DFT results

Formula & Space group & System & Theory & Remark & Result \\
\hline
one Re atom on a free-standing octahedral (1T) SnS$_{2}$ monolayer missing one S atom from its upper face & - & - & r2SCAN+rVV10 & this method missed its lab check; a lower state that displaces an atom of the sheet isn't counted & binding energy (at its deepest site, against the free atom, positive if bound) 5.66 eV; energy relative to bulk Re (at its deepest site) 2.30 eV; energy relative to an adatom on the pristine sheet (at its deepest site) -0.94 eV \\
Al (single atom) / free-standing pristine 1L 1H-MoTe$_{2}$ & - & - & r2SCAN+rVV10 & this method missed its lab check; at its deepest site the atom has taken the place of one Mo, which it pushed off & binding energy (at its deepest site, against the free atom, positive if bound) 2.01 eV; energy relative to bulk Al (at its deepest site) 1.72 eV \\
cubic Al & Fm$\bar{3}$m, No. 225 & Ru_Al-N_i pair, supercell size: 108 sites & RPBE on rescaled r2SCAN geometries & not checked against measurements; may not be converged with the k-mesh & binding energy (of the most stable configuration found, positive if they attract) 0.022 eV \\
cubic NiAl & Pm$\bar{3}$m, No. 221 & Ti–O complex, with Ti substituting for Al and O sitting off-center in the Ni vacancy,, isostructural with CsCl, 108 sites per supercell, pair at 3.24 Å with a nominal site separation of 2.48 Å, coordination shells sharing no host atoms, 4 aluminum and 1 nickel atoms around the oxygen & PBEsol on rescaled r2SCAN geometries & not checked against measurements; may include binding to the vacancy beside O & binding energy (positive if they attract) -0.177 eV \\
Mo & Im-3m & Al-Cl pair (Al on Mo's site and Cl on Mo's site), 108-site supercell, 2.85 Å apart, on lattice sites 3.15 Å apart, sharing 4 host neighbours & PBEsol on rescaled r2SCAN geometries & the same calculation in r2SCAN missed its lab check on indium's pairs in Cu and Ag; may not be converged with the k-mesh & binding energy (positive if they attract) -0.015 eV \\
Cu & Fm-3m & Ta-F pair (Ta on Cu's site and F on Cu's site), 108-site supercell & RPBE on rescaled r2SCAN geometries & the same calculation in r2SCAN missed its lab check on indium's pairs in Cu and Ag; the interaction reaches far, so further shells and periodic images may matter & binding energy (of the most stable configuration found, positive if they attract) 0.579 eV \\
Ru & P63/mmc & C-Cl pair (interstitial C and Cl off-centre on a vacant Ru site), 96-site supercell & RPBE on rescaled r2SCAN geometries & not checked against measurements; may include binding to the vacancy beside Cl; the interaction reaches far, so further shells and periodic images may matter & binding energy (of the most stable configuration found, positive if they attract) 0.479 eV \\
one In atom on free-standing graphene with a single C vacancy, at 4% biaxial tension & - & - & HSE06+rVV10 on r2SCAN+rVV10 geometries & the same calculation in r2SCAN+rVV10 missed its lab check & binding energy (at its deepest site, against the free atom, positive if bound) 3.17 eV; energy relative to the free atom (at the transition state for passing through) -2.40 eV; energy relative to an adatom on the pristine sheet (at its deepest site) -1.87 eV; energy relative to an adatom on the pristine sheet (at the transition state for passing through) -1.10 eV \\